First-principles data

Calculations on the reaction O-[C3H9Si]* + GaCl3 → O-GaCl2* + [C3H9Si]Cl at a full inhibitor layer of (dimethylamino)trimethylsilane (bound by SiMe3(NMe2) + H* → SiC3H9* + C2H7N; 2.7 per nm²), less one molecule per cell, on amorphous Al2O3 with 7.2 OH per nm² (1.11 nm² cell) with r2SCAN+rVV10 (remark: one patch of a glass that a learned potential made; the slab has a lower form) yield a reacting Si-Cl distance at the transition state of 2.38 Å, a reacting Ga-O distance at the transition state of 1.81 Å, a reacting Si-O distance at the transition state of 2.16 Å and a reacting Ga-Cl distance at the transition state of 2.27 Å. Calculations on the reaction O-[C3H9Si]* + MoCl5 → O-MoCl4* + [C3H9Si]Cl at a full inhibitor layer of (dimethylamino)trimethylsilane (bound by SiMe3(NMe2) + H* → SiC3H9* + C2H7N; 2.5 per nm²), less one molecule per cell, on a-HfO$_2$ slab with 6.7 surface OH per nm² (1.19 nm² cell) with r2SCAN+rVV10 (remark: one patch of a glass that a learned potential made; other bonds change too) yield a reacting Si-Cl distance at the transition state of 2.41 Å, a reacting Mo-O distance at the transition state of 1.77 Å, a reacting Si-O distance at the transition state of 2.09 Å and a reacting Mo-Cl distance at the transition state of 2.56 Å. With r2SCAN+rVV10, we obtain for the reaction N-[C3H7Cl2Si]* + HfCl4 → N-HfCl3* + [C3H7Cl2Si]Cl at a full inhibitor layer of trichloro(propyl)silane (bound by Si(nPr)Cl3 + H* → SiC3H7Cl2* + HCl; 2.6 per nm²) on amorphous Si3N4 with 4.3 NH2 and 4.3 NH per nm² (1.16 nm² cell) (remark: one patch of a glass that a learned potential made; the slab has a lower form) a reacting Si-Cl distance at the transition state of 2.22 Å, a reacting Hf-N distance at the transition state of 2.43 Å, a reacting Si-N distance at the transition state of 2.14 Å and a reacting Hf-Cl distance at the transition state of 2.58 Å. With r2SCAN+rVV10, we obtain for the reaction O-[C3H9Si]* + MoCl5 → O-MoCl4* + [C3H9Si]Cl at a full inhibitor layer of (dimethylamino)trimethylsilane (bound by SiMe3(NMe2) + H* → SiC3H9* + C2H7N; 2.8 per nm²) on amorphous SiO2 with 4.1 OH per nm² (1.45 nm² cell) (remark: one patch of a glass that a learned potential made; the slab has a lower form) a reacting Si-Cl distance at the transition state of 3.61 Å, a reacting Mo-O distance at the transition state of 1.97 Å, a reacting Si-O distance at the transition state of 2.84 Å and a reacting Mo-Cl distance at the transition state of 2.33 Å.